First-principles data

DFT-PBE gives a (100) film of Pd$_{3}$In (~8 Å thick ({110} of the parent tetragonal lattice), outermost In replaced by Tl) a workfunction of 4.43 eV. MS2 predicts that a Co dopant on a Ni site (6-fold site) in LaFeNi$_{4}$ (P-6m2) (12.5% Co substitution) has a N(E) within ~0.4 eV of E$_{F}$ of 0.819 states/eV per atom, a spin polarisation near the Fermi level of -55.44 %, a M$_{tot}$ per cell of 9.398 μB and a maximum local spin moment of 2.769 μB. SevenNet-0 (machine-learned potential) gives a (10-10)-oriented surface of 1T-PdTe$_{2}$ (film 10.5 angstroms in thickness) a surface formation energy of 0.15 J m⁻². DFT-PBEsol gives the (010) surface of SnIn (C2/m) (10.1 Å film) a workfunction of 4.03 eV.